DFT (LDA) run on Ga2O3, (100) film, about 12 Å thick finished: theoretical smallest direct gap = 2.085 eV